Calculated properties

Within HSE06 hybrid DFT, an aluminum atom occupying a gallium lattice site neighboring a germanium atom occupying a gallium lattice site in beta-Ga2O3 [C2/m, monoclinic] (remark: shallow levels aren't counted) is found to have an only stable charge state of 1 e.